Simulation summary

diamond cubic elemental silicon, Cr in an interstitial position, charge +1, spin 5/2, about Td symmetry, nucleus: Cr with 10 Si at 2.47 to 2.76 Å, part of the defect and with the most spin / DD-PBE0 on HSE06 geometries (remark: transition-metal guests' couplings missed their lab check; the orbital term is left out, and may be large) / A_iso(⁵³Cr): 15.3 MHz / anisotropic hyperfine constant b of ⁵³Cr (A∥ = a + 2b): 0.00 MHz